First-principles data

Within DFT-r2SCAN, monoclinic CuIrS2 (copper iridium sulfide) (space group P2/m) is found to have an E_f of -0.35 eV atom⁻¹.
orthorhombic AgAsGa2SSe (space group C2221) was studied in DFT-r2SCAN, where its E_f equals -0.52 eV atom⁻¹.
Within OFR2, trigonal Mg-Pt-Ag compound Mg6Pt2Ag (space group P-3m1) (remark: doubtful: it includes the strain energy of another functional's geometry) is found to have an E_f of -0.46 eV atom⁻¹.
trigonal Y-Zn-Ag compound Y3ZnAg2 (space group P-3m1) was studied in PET-OMAD-S (machine-learned potential), where its E_f equals -0.35 eV atom⁻¹.
Within DFT (LDA), In6P5As (space group C2) (remark: doubtful: it includes the strain energy of another functional's geometry) is found to have an E_f of -0.21 eV atom⁻¹.
triclinic AsCaP2 (space group P-1) was studied in rVV10 (remark: doubtful: it includes the strain energy of another functional's geometry), where its E_f equals -0.57 eV atom⁻¹.
monoclinic Br2I4NbRb2 (space group C2/m) was studied in DFT-r2SCAN (remark: doubtful: a missing or small moment may come from starting with too little spin, or none), where its E_f equals -1.37 eV atom⁻¹.
Within DFT-r2SCAN, orthorhombic Mg-Sc-Ni compound Mg2Sc3Ni2 (space group Cmmm) is found to have an E_f of -0.27 eV atom⁻¹.
Within DFT-HSE06, tetragonal Ta-Mo compound Ta4Mo (space group I4/mmm) (remark: doubtful: it includes the strain energy of another functional's geometry) is found to have an E_f of -0.09 eV atom⁻¹.
hexagonal Nb2Cr3Si (niobium chromium silicide) (space group P63/mmc) was studied in DFT-HSE06, where its E_f equals 0.12 eV atom⁻¹.
orthorhombic HfZr3Mo2Si4 (hafnium zirconium molybdenum silicide) (space group Amm2) was studied in r²SCAN+SOC, where its E_f equals -0.84 eV atom⁻¹.
Within DFT-PBEsol, monoclinic Ge2SnTe6 (space group C2/c) is found to have an E_f of -0.01 eV atom⁻¹.
Within TM, tetragonal Rb3IrO4 (rubidium iridium oxide) (space group I4/mmm) (remark: doubtful: it includes the strain energy of another functional's geometry) is found to have an E_f of -1.26 eV atom⁻¹.
A sheet of Bi2Sb2S3Te3 (space group P2/m) (1 layer) was studied in PET-MAD-S 1.6+D3(BJ) (machine-learned potential), where its E_f equals -0.24 eV atom⁻¹.
monoclinic AgAl5Cu2NiRu (space group Cm) was studied in optB86b-vdW (remark: doubtful: it includes the strain energy of another functional's geometry), where its E_f equals -0.28 eV atom⁻¹.
Within MACE-MPA-0 (machine-learned potential), orthorhombic Ge2Ni6Si2Ti (space group Amm2) is found to have an E_f of -0.50 eV atom⁻¹.